Simulation summary

- Se7Te5 in P1, neutral Te vacancy (V_{Te}) (site 2 of 5), 36-atom cell, Se-rich: DFT (PBEsol) defect formation enthalpy ΔHf 0.8 eV
- S4SeSi2Sn2Te3, isolated sheet: vdW-DF-C09 electronic DOS in a window of about ±0.4 eV centered on the Fermi energy 0.260 states/eV per atom
- IrSi2Ti, film, in (100) orientation,, about 8 Å thick (on the ordered crystal's own axes), with Pt for the outermost Ir: r2SCAN meta-GGA work function φ 4.5 eV
- Cd6SSe5 in R3, Sb replacing Cd (Sb_{Cd}) (site 3 of 4), 1 in 12: r2SCAN meta-GGA (remark: doubtful: the moment doesn't fit the electron count, so bands are partly filled on this k-mesh) theoretical maximum bandgap in the neighbourhood of the Fermi energy 0.980 eV, theoretical E_gap (HOMO-LUMO) 0.000 eV
- 3R-MoS2 in R3m, sheet, 4 layers: DFT (PBEsol) harmonic mean of the directional hole effective masses 0.682 m_0
- Al2GaO6Sc in R3: MACE-MPA-0 (machine-learned potential) elastic constant C44 90.23 GPa, ω_max(Γ) of the simulation cell 673.7 1/cm, mixing energy relative to GaAl3O6 and GaSc3O6 in the R3 structure 39.78 meV per atom, νH 0.287, polycrystalline P-wave velocity 8.565 km s⁻¹, polycrystalline transverse sound velocity 4.678 km s⁻¹
- K2RbCl3 in I4/mmm, S substituting for Cl (next to 2 K and 4 Rb), 1 in 15: DFT-LDA theoretical maximum bandgap in the neighbourhood of the Fermi energy 3.587 eV, theoretical E_gap (HOMO-LUMO) 0.000 eV
- Ni3RuSi8 in Pm-3m: RPBE ΔHf -0.3 eV atom⁻¹